First-principles data

Compound & Symmetry & System & Theory & Result \\
\hline
CoSe$_2$ & C2/m, monoclinic & - & GAM & near-Fermi-level density of states (DOS, window half-width ≈ 0.2 eV) 0.418 states/eV per atom \\
Co$_5$Ir & P4/mmm, tetragonal & - & DFT (LDA) & near-Fermi-level density of states (DOS, window half-width ≈ 0.2 eV) 1.408 states/eV per atom; spin polarisation of the electronic states near the Fermi level -38.42 %; highest spin magnetic moment among all atomic sites 1.631 μ_B \\
Ti$_2$NiAs & P2$_1$/m, monoclinic & - & DFT-r2SCAN & near-Fermi-level density of states (DOS, window half-width ≈ 0.2 eV) 0.742 states/eV per atom \\
Ti$_4$WMn$_5$ & P4/mmm, tetragonal & - & rev-vdW-DF2+SOC & near-Fermi-level density of states (DOS, window half-width ≈ 0.2 eV) 0.920 states/eV per atom; highest spin magnetic moment among all atomic sites 0.574 μ_B; largest single-atom μ$_{orb}$ (magnitude) 0.012 μ_B \\
In & I4/mmm, tetragonal & uniaxially strained by +3% along [001], zero transverse strain & DFT-HSE06 & near-Fermi-level density of states (DOS, window half-width ≈ 0.2 eV) 0.380 states/eV per atom; average electron speed at the Fermi level 17.56 10⁵ m/s \\
Sb2Ga2SSe5 & P-3m1 & -0.5% uniaxial strain along [11-20] & HSE12s & near-Fermi-level density of states (DOS, window half-width ≈ 0.2 eV) 0.100 states/eV per atom \\
Al5NAs2Sb2 & R3m & - & DFT-r2SCAN & near-Fermi-level density of states (DOS, window half-width ≈ 0.2 eV) 0.090 states/eV per atom \\
Cd$_3$Ni$_4$Si & P4/mmm, tetragonal & under 9 GPa & DFT-PBEsol & near-Fermi-level density of states (DOS, window half-width ≈ 0.2 eV) 0.393 states/eV per atom \\